Relaxed structures from a DFT study of acetylacetone (enol) adsorbed on bare zinc-blende ZnS(110)

They can include metastable forms and reference structures, such as a clean host or a free molecule. Learned potentials proposed many of the starting structures, and made any amorphous part.

A slab (C5H8O2S30Zn30), relaxed in r2SCAN+rVV10 with the first 24 atoms held:
75
Lattice="11.3905 0 0 0 10.7391 0 0 0 29" pbc="T T F"
S 1.899 3.935 5
S 5.695 3.935 5.001
S 9.492 3.935 5
S 1.899 9.304 5
S 5.695 9.304 5.001
S 9.492 9.304 5
Zn 0 5.002 5.55
Zn 3.797 5.002 5.551
Zn 7.594 5.002 5.551
Zn 0 10.371 5.551
Zn 3.797 10.371 5.551
Zn 7.594 10.371 5.551
S 0 1.351 7.039
S 3.797 1.351 7.039
S 7.594 1.351 7.039
Zn 1.899 2.704 6.959
Zn 5.695 2.704 6.959
Zn 9.492 2.704 6.959
S 0 6.721 7.039
S 3.797 6.72 7.039
S 7.594 6.72 7.039
Zn 1.899 8.074 6.959
Zn 5.695 8.073 6.959
Zn 9.492 8.074 6.959
Zn 3.8 0.01 8.941
S 1.901 4.007 8.937
S 5.694 4.007 8.936
S 9.493 4.005 8.915
Zn -0.001 5.366 8.935
Zn 3.799 5.371 8.934
Zn 7.594 5.367 8.943
S 1.909 9.368 8.94
S 5.689 9.368 8.938
S 9.495 9.382 8.924
Zn 0.014 10.73 8.922
Zn 7.583 10.729 8.921
S 0.018 1.354 10.802
S 3.807 1.372 10.838
S 7.581 1.35 10.803
S 3.799 6.723 10.834
S 7.604 6.71 10.827
S 11.38 6.712 10.825
Zn 1.899 2.722 10.917
Zn 5.716 2.739 10.925
Zn 9.489 2.688 10.859
Zn 1.886 8.057 10.908
Zn 5.715 8.057 10.906
Zn 9.485 8.076 10.879
Zn 3.811 5.007 12.322
Zn 0.013 10.384 12.283
Zn 3.799 10.373 12.294
Zn 7.577 10.382 12.286
Zn 11.366 5.054 12.409
Zn 7.639 5.158 12.532
S 9.498 3.845 12.812
S 9.492 9.344 12.835
S 1.902 3.959 12.883
S 5.718 3.968 12.885
S 1.899 9.308 12.869
S 5.693 9.303 12.871
H 9.764 6.716 13.854
O 8.223 6.449 14.126
O 10.732 6.593 14.139
C 8.252 6.143 15.357
C 10.686 6.261 15.42
H 1.128 5.234 15.54
H 6.599 4.855 15.596
H 6.225 6.556 15.792
H 1.238 6.958 15.856
C 6.968 5.792 16.026
C 0.625 6.072 16.035
C 9.482 6.096 16.064
H 7.073 5.679 17.103
H 9.484 5.843 17.114
H 0.551 5.872 17.101

A slab (C5H8O2S30Zn30), relaxed in r2SCAN+rVV10 with the first 24 atoms held:
75
Lattice="11.3905 0 0 0 10.7391 0 0 0 29" pbc="T T F"
S 1.899 3.935 5
S 5.695 3.935 5.001
S 9.492 3.935 5
S 1.899 9.304 5
S 5.695 9.304 5.001
S 9.492 9.304 5
Zn 0 5.002 5.55
Zn 3.797 5.002 5.551
Zn 7.594 5.002 5.551
Zn 0 10.371 5.551
Zn 3.797 10.371 5.551
Zn 7.594 10.371 5.551
S 0 1.351 7.039
S 3.797 1.351 7.039
S 7.594 1.351 7.039
Zn 1.899 2.704 6.959
Zn 5.695 2.704 6.959
Zn 9.492 2.704 6.959
S 0 6.721 7.039
S 3.797 6.72 7.039
S 7.594 6.72 7.039
Zn 1.899 8.074 6.959
Zn 5.695 8.073 6.959
Zn 9.492 8.074 6.959
Zn -0.001 0 8.932
S 1.899 4.013 8.932
S 5.695 4.014 8.911
S 9.496 4.011 8.932
Zn 0.001 5.375 8.936
Zn 3.8 5.377 8.943
Zn 7.596 5.372 8.947
S 1.894 9.363 8.942
S 5.696 9.367 8.935
S 9.497 9.366 8.936
Zn 3.792 10.723 8.919
Zn 7.599 10.726 8.92
S 3.788 1.359 10.789
S 7.606 1.365 10.79
S 11.383 1.369 10.817
S 0.001 6.721 10.842
S 7.593 6.693 10.845
Zn 1.897 2.716 10.901
Zn 5.7 2.707 10.858
Zn 9.479 2.742 10.918
S 3.808 6.707 10.854
Zn 1.913 8.055 10.912
Zn 5.715 8.058 10.905
Zn 9.471 8.051 10.897
Zn 11.385 4.991 12.317
Zn 0.011 10.389 12.287
Zn 3.797 10.399 12.274
Zn 7.603 10.407 12.276
Zn 3.8 4.996 12.375
Zn 7.591 5.131 12.565
S 5.691 3.86 12.816
S 9.496 9.331 12.846
S 5.703 9.356 12.84
S 1.888 3.924 12.878
S 9.497 3.934 12.894
S 1.907 9.324 12.867
H 5.51 6.396 14.029
O 7.031 6.382 14.123
O 4.585 6.616 14.395
H 9.144 7.767 15.117
C 7.222 6.926 15.255
C 4.822 7.247 15.524
H 9.124 6.09 15.647
H 3.114 8.468 15.556
C 8.617 7.051 15.756
C 6.113 7.408 15.99
C 3.612 7.747 16.211
H 2.91 6.925 16.362
H 8.658 7.386 16.79
H 6.274 7.913 16.93
H 3.851 8.213 17.163

A slab (C5H8O2S30Zn30), relaxed in r2SCAN+rVV10 with the first 24 atoms held:
75
Lattice="11.3905 0 0 0 10.7391 0 0 0 29" pbc="T T F"
S 1.899 3.935 5
S 5.695 3.935 5.001
S 9.492 3.935 5
S 1.899 9.304 5
S 5.695 9.304 5.001
S 9.492 9.304 5
Zn 0 5.002 5.55
Zn 3.797 5.002 5.551
Zn 7.594 5.002 5.551
Zn 0 10.371 5.551
Zn 3.797 10.371 5.551
Zn 7.594 10.371 5.551
S 0 1.351 7.039
S 3.797 1.351 7.039
S 7.594 1.351 7.039
Zn 1.899 2.704 6.959
Zn 5.695 2.704 6.959
Zn 9.492 2.704 6.959
S 0 6.721 7.039
S 3.797 6.72 7.039
S 7.594 6.72 7.039
Zn 1.899 8.074 6.959
Zn 5.695 8.073 6.959
Zn 9.492 8.074 6.959
Zn 0 0.006 8.937
Zn 7.591 0.009 8.942
S 1.895 3.997 8.935
S 5.694 3.996 8.937
S 9.497 3.993 8.942
Zn 0.001 5.367 8.931
Zn 3.793 5.357 8.921
Zn 7.598 5.353 8.919
S 1.895 9.382 8.932
S 5.696 9.385 8.912
S 9.491 9.384 8.932
Zn 3.795 0.005 8.95
S 0 1.352 10.844
S 0.008 6.738 10.813
S 3.788 6.737 10.79
S 7.602 6.728 10.789
S 3.796 1.32 10.853
S 7.584 1.341 10.855
Zn 1.921 2.682 10.897
Zn 5.672 2.687 10.908
Zn 9.48 2.688 10.915
Zn 1.912 8.111 10.916
Zn 5.691 8.08 10.863
Zn 9.494 8.082 10.898
Zn 3.791 5.04 12.276
Zn 7.594 5.028 12.275
Zn 11.376 5.023 12.285
Zn 0.006 10.358 12.316
Zn 7.591 10.354 12.352
Zn 3.797 10.502 12.582
S 1.895 3.968 12.841
S 5.688 3.985 12.841
S 5.704 9.234 12.823
S 9.484 3.955 12.87
S 1.892 9.298 12.892
S 9.501 9.291 12.873
O 4.335 0.965 14.168
H 5.877 1.012 14.157
O 6.761 1.305 14.558
H 2.113 2.306 14.999
C 4.062 1.558 15.258
H 2.181 0.654 15.601
C 6.43 2.001 15.622
H 8.079 3.302 15.642
C 2.641 1.64 15.69
C 5.111 2.128 16.016
C 7.575 2.615 16.329
H 8.303 1.845 16.59
H 2.538 2.017 16.704
H 4.882 2.682 16.914
H 7.26 3.149 17.221

A slab (C5H8O2S30Zn30), relaxed in r2SCAN+rVV10 with the first 24 atoms held:
75
Lattice="11.3905 0 0 0 10.7391 0 0 0 29" pbc="T T F"
S 1.899 3.935 5
S 5.695 3.935 5.001
S 9.492 3.935 5
S 1.899 9.304 5
S 5.695 9.304 5.001
S 9.492 9.304 5
Zn 0 5.002 5.55
Zn 3.797 5.002 5.551
Zn 7.594 5.002 5.551
Zn 0 10.371 5.551
Zn 3.797 10.371 5.551
Zn 7.594 10.371 5.551
S 0 1.351 7.039
S 3.797 1.351 7.039
S 7.594 1.351 7.039
Zn 1.899 2.704 6.959
Zn 5.695 2.704 6.959
Zn 9.492 2.704 6.959
S 0 6.721 7.039
S 3.797 6.72 7.039
S 7.594 6.72 7.039
Zn 1.899 8.074 6.959
Zn 5.695 8.073 6.959
Zn 9.492 8.074 6.959
Zn 0 0.002 8.934
S 1.89 3.999 8.94
S 5.694 4.013 8.923
S 9.501 4 8.938
Zn -0.001 5.38 8.942
Zn 3.785 5.362 8.923
Zn 7.606 5.36 8.922
S 1.897 9.377 8.938
S 5.696 9.375 8.916
S 9.495 9.377 8.936
Zn 3.799 10.736 8.936
Zn 7.595 10.735 8.94
S 3.81 1.341 10.827
S 7.586 1.341 10.821
S 0.001 1.354 10.834
S 3.782 6.726 10.802
S 7.61 6.722 10.803
S 11.384 6.742 10.839
Zn 1.914 2.688 10.908
Zn 5.706 2.707 10.879
Zn 9.475 2.688 10.905
Zn 1.901 8.094 10.919
Zn 5.702 8.059 10.861
Zn 9.476 8.11 10.926
Zn 0.001 5.003 12.294
Zn 3.787 5.018 12.282
Zn 7.614 5.015 12.285
Zn 11.381 10.378 12.323
Zn 3.826 10.422 12.412
Zn 7.556 10.528 12.525
S 5.699 3.978 12.833
S 5.696 9.218 12.815
S 1.901 3.94 12.869
S 9.496 3.934 12.871
S 1.899 9.33 12.887
S 9.475 9.34 12.886
H 5.444 1.344 13.83
O 6.981 1.11 14.093
O 4.478 1.23 14.128
C 6.973 0.866 15.338
C 4.54 0.958 15.421
H 8.675 10.386 15.599
H 2.699 10.69 15.591
H 8.984 1.367 15.744
H 2.611 1.682 15.867
C 8.274 0.581 16.006
C 3.217 0.794 16.06
C 5.752 0.832 16.06
H 8.18 0.496 17.086
H 3.304 0.62 17.129
H 5.764 0.628 17.12

A slab (C5H8O2S30Zn30), relaxed in r2SCAN+rVV10 with the first 24 atoms held:
75
Lattice="11.3905 0 0 0 10.7391 0 0 0 29" pbc="T T F"
S 1.899 3.935 5
S 5.695 3.935 5.001
S 9.492 3.935 5
S 1.899 9.304 5
S 5.695 9.304 5.001
S 9.492 9.304 5
Zn 0 5.002 5.55
Zn 3.797 5.002 5.551
Zn 7.594 5.002 5.551
Zn 0 10.371 5.551
Zn 3.797 10.371 5.551
Zn 7.594 10.371 5.551
S 0 1.351 7.039
S 3.797 1.351 7.039
S 7.594 1.351 7.039
Zn 1.899 2.704 6.959
Zn 5.695 2.704 6.959
Zn 9.492 2.704 6.959
S 0 6.721 7.039
S 3.797 6.72 7.039
S 7.594 6.72 7.039
Zn 1.899 8.074 6.959
Zn 5.695 8.073 6.959
Zn 9.492 8.074 6.959
Zn 0 0.012 8.94
Zn 3.797 0.011 8.939
S 1.899 3.991 8.94
S 5.695 3.99 8.935
S 9.494 3.991 8.935
Zn 7.594 5.348 8.911
Zn 0.003 5.358 8.925
Zn 3.796 5.359 8.927
S 1.898 9.387 8.93
S 5.695 9.394 8.915
S 9.492 9.395 8.912
Zn 7.593 0.021 8.975
S 0 6.733 10.796
S 3.8 6.735 10.798
S 7.593 6.741 10.762
S 7.595 1.308 10.915
S 11.38 1.347 10.854
S 3.806 1.351 10.851
Zn 1.896 2.69 10.915
Zn 5.726 2.69 10.905
Zn 9.463 2.691 10.906
Zn 1.899 8.078 10.892
Zn 5.711 8.098 10.869
Zn 9.479 8.094 10.86
Zn 0.012 5.033 12.289
Zn 3.779 5.032 12.287
Zn 7.592 5.07 12.267
Zn 3.813 10.335 12.304
Zn 11.378 10.332 12.314
Zn 7.604 10.509 12.696
S 5.702 3.999 12.832
S 9.48 4 12.833
S 5.694 9.248 12.843
S 9.5 9.232 12.836
S 1.896 3.95 12.867
S 1.903 9.294 12.865
H 10.235 1.588 13.96
H 5.145 1.689 14.124
H 7.686 1.927 14.184
C 7.697 0.985 14.724
C 10.232 1.188 14.975
H 4.403 0.382 15.126
H 11.057 0.496 15.146
C 5.174 1.151 15.07
C 6.503 0.542 15.321
C 8.94 0.518 15.312
H 10.364 2.048 15.638
H 4.973 1.879 15.863
O 8.941 10.322 16.137
O 6.516 10.313 16.178
H 7.535 10.088 16.313
